{"compound": "hexagonal TaW2MoN4", "space_group": "P-6m2, No. 187", "method": "HSE06", "remark": "doubtful: it includes the strain energy of another functional's geometry", "formation enthalpy [eV/atom]": -0.45}
{"compound": "trigonal NaHf2N3", "space_group": "P-3m1, No. 164", "system": "Ag_Na defect, 1/4 substitution", "method": "r²SCAN+SOC", "substitution energy [eV]": 2.41}
{"compound": "monoclinic BaCuSn", "space_group": "C2/m, No. 12", "system": "(110) facet, film thickness 8.3 Å", "method": "HSE06", "remark": "doubtful: it includes the strain energy of another functional's geometry", "surface energy per unit area [J/m^2]": 0.80}
{"compound": "monoclinic PtPdS4", "space_group": "P2_1/c, No. 14", "system": "I_S defect (next to 2 Pd and 1 S), x_I = 6.25%", "method": "HISS", "calculated largest spacing between adjacent energy levels near the Fermi level [eV]": 1.626, "calculated HOMO-LUMO gap [eV]": 1.626, "M_tot per cell [μ_B]": 1, "largest local magnetic moment (spin contribution) [μ_B]": 0.498}
{"compound": "TaW3Mo4", "space_group": "Pmmm", "system": "neutral W vacancy (site 1 of 2), 32-atom cell, from the pure elements", "method": "r²SCAN+SOC", "formation energy E_f [eV]": 3.88}
{"compound": "MgLaRu2Ge2", "space_group": "P4mm", "method": "r²SCAN", "length of lattice vector a [Å]": 4.304, "c [Å]": 6.463}
{"compound": "RuRh2Pt", "space_group": "I-4m2", "method": "PBEsol", "formation enthalpy [eV/atom]": 0.00}
{"compound": "Ca3Au9Sn2", "space_group": "C2/m", "system": "Zr substituting for Ca (18-fold site), 1 in 6", "method": "SG4", "DOS near EF (about ±0.4 eV) [states/eV per atom]": 0.418}
{"compound": "NiSe", "space_group": "P-3m1", "system": "sheet, 1 layer", "method": "BEEF-vdW", "formation enthalpy [eV/atom]": -0.19}
{"compound": "orthorhombic zinc metavanadate (ZnV2O6)", "space_group": "Amm2, No. 38", "method": "PBEsol+U", "minimum optical phonon frequency ω_min at the Γ point (imaginary modes negative) [cm^-1]": 48.13}
{"compound": "rhombohedral Nb2Mo2O11", "space_group": "R-3m, No. 166", "system": "vanadium substitutional on molybdenum, 1/4 substitution", "method": "optB88-vdW", "remark": "doubtful: it includes the strain energy of another functional's geometry", "substitution energy [eV]": 0.51}
{"compound": "orthorhombic Ni3O4", "space_group": "Cmmm, No. 65", "system": "neutral V_O defect (4-fold site), in the oxygen-rich limit, using a cell of 28 atoms", "method": "PBEsol", "remark": "doubtful: the cells may be in different spin or electronic states, so their differences needn't come from the stated change", "formation energy E_f [eV]": 0.97}